First-principles data

compound & space group & system & theory & result \\
\hline
HfNiP & P6$_{3}$/mmc & (11$\bar{2}$0) facet, 7.4 Å thick layer & r2SCAN & density of states within about 0.2 eV of the Fermi energy 0.611 states/eV per atom \\
Ti$_{8}$MoSi$_{3}$C$_{3}$ & Cm & mid pair & r2SCAN & closest separation of the Mo atom pair 3.499 Å \\